{"compound": "orthorhombic Bi1 Cu1 Hf1 S4", "space_group": "#74", "method": "PET-OMat-S (machine-learned potential)", "bulk modulus K [GPa]": 63}
{"compound": "tetragonal O2 Sb2 Se1", "space_group": "#139", "method": "SCAN", "remark": "doubtful: the gap is so narrow that the bands may be inverted", "electron effective mass m* [m_e]": 0.19}
{"compound": "monoclinic As1 Bi1 Te3", "space_group": "#8", "method": "PET-OMat-S+D3(BJ) (machine-learned potential)", "Voigt–Reuss–Hill shear modulus [GPa]": 15.09, "Young's modulus (Voigt–Reuss–Hill average) [GPa]": 39.14, "isotropic Poisson ratio (VRH)": 0.297}
{"compound": "orthorhombic Ag2 As1 F5 O1", "space_group": "#44", "method": "DFT-HSE06", "calculated smallest valence-to-conduction band gap at the same k-point [eV]": 3.314}
{"compound": "orthorhombic C1 Ge5 Sn2", "space_group": "#35", "system": "+0.8% (100) biaxial strain", "method": "DFT-PBEsol", "calculated bandgap [eV]": 0.00}
{"compound": "hexagonal C1 Hf2 N1", "space_group": "#194", "method": "DFT-HSE06", "calculated bandgap [eV]": 0.00}
{"compound": "trigonal ordered PbZnS1.5Te0.5", "space_group": "#156", "method": "evGW0@r2SCAN", "calculated smallest valence-to-conduction band gap at the same k-point [eV]": 1.672}
{"compound": "orthorhombic Co4 Ta6 Ti1 V1", "space_group": "#38", "method": "DFT-r2SCAN", "ρ_calc [g cm⁻³]": 13.23, "mean nearest-neighbor separation [Å]": 2.529, "cell parameter a [Å]": 4.947, "lattice constant b [Å]": 8.471, "cell parameter along the c axis [Å]": 8.508, "avg. distance from Ti to its 15 NNs [Å]": 2.950}
{"compound": "rhombohedral Cu1 Ir1 S2", "space_group": "#166", "method": "DFT-r2SCAN", "average volume per atom [Å³/atom]": 18.5}
{"compound": "orthorhombic Al1 Ga2 N1 P2", "space_group": "#44", "system": "at a pressure of 4 GPa", "method": "DFT-PBEsol", "remark": "without LO-TO splitting", "top zone-centre optical mode [1/cm]": 570}
{"compound": "Ga3AlB3N7", "space_group": "R3m", "method": "DFT-r2SCAN", "remark": "without LO-TO splitting", "top zone-centre optical mode [1/cm]": 1212}
{"compound": "BaVNiP2", "space_group": "I-4m2", "system": "+1.6% biaxial strain in the (110) plane", "method": "DFT-r2SCAN", "DOS within ~0.2 eV of E_F [states/eV per atom]": 0.349, "spin polarization near E_F [%]": 53.27, "maximum local spin moment [μ_B]": 1.294, "total energy per atom referenced to zero strain [meV per atom]": 4.759, "mean in-plane stress (negative in compression) [GPa]": 2.362}